First-principles data

NaTlZn2F6 in Pmm2 (at 7.5 GPa) was studied in WC, where its volume equals 12.3 Å³/atom.